Crystal  Case  Functional  Remark  Result
O vacancy near the amorphous Al$_{2}$O$_{3}$/amorphous SiO$_{2}$ interface  distance from interface 1 into the amorphous Al$_{2}$O$_{3}$: 5.2 Å  HISS  one site in one model; a metastable level in HSE06; includes a wider rearrangement of the stack; the same calculation in HSE06 missed its lab check  +1/0 trap level above the valence band edge of amorphous Al$_{2}$O$_{3}$ 4.46 eV
interstitial nitrogen near the interface between amorphous Al$_{2}$O$_{3}$ and the underlying amorphous InGaZn$_{4}$O$_{7}$  1.7 Å from interface 1 on the a-InGaZn$_{4}$O$_{7}$ side, q = +3: 1 Al + 2 O neighbours, q = -1: 1 O + 3 Zn neighbours  HSE06  one site in one model; one charge is only metastable; the glass itself may hold the carrier; not converged with the cell's size; its depth differs with its charge; this method missed its lab check  +2/0 trap level above the valence band edge of amorphous Al$_{2}$O$_{3}$ 2.33 eV; E$_{CBM}$(a-Al$_{2}$O$_{3}$) − ε(+2/0) 3.11 eV
interstitial carbon near the 4H-SiC(0001)/Al$_{2}$O$_{3}$ interface  1.7 Å into the 4H-SiC from interface 2, the C face, (000-1), of 4H-SiC against Al2O3, bonded to 2 C at charge +2, bonded to 2 C + 1 Si at charge -2  HSE06  one site in one model; a metastable level; includes a wider rearrangement of the stack; the defect moves or rebonds away from this site; not converged with the cell's size; this method missed its lab check  +1/0 trap level above the valence band edge of amorphous Al$_{2}$O$_{3}$ 3.33 eV; E$_{CBM}$(a-Al$_{2}$O$_{3}$) − ε(+1/0) 2.10 eV